* W monomer on Cu(111) with a quarter of the first-layer atoms replaced by Ge: PBEsol (remark: not checked against measurements; the adatom is metastable, as it's lower once it enters or rearranges the surface; functionals disagree on its spin; the added element's arrangement is assumed) adatom migration barrier for hopping in the most favorable direction 0.079 eV, adatom–surface atom exchange barrier, Eex 0.082 eV
* single Cr adatom on bare CoSi2(111), ending in a Si-Co-Si trilayer: rev-vdW-DF2 (remark: the same calculation in r2SCAN+rVV10 missed its lab check on barriers; functionals disagree on its spin) adatom migration barrier for hopping in the most favorable direction 1.284 eV
* Cr_1 on clean MgO(100): r²SCAN+rVV10 (remark: this method missed its lab check on barriers) adatom migration barrier for hopping in the most favorable direction 0.221 eV
* a single P adatom on Mo(211): RPBE (remark: the same calculation in r2SCAN+rVV10 missed its lab check on barriers) adatom migration barrier for hopping in the most favorable direction 0.534 eV, Ea for hopping along the second-fastest diffusion direction 1.130 eV